Computed values

HfRe (Pm-3m), (221) surface by PBEsol → surface formation energy 3.0 J/m2
cubic pyrochlore Nb2Ca2O7, (110) slab by r2SCAN → surface formation energy 1.4 J/m2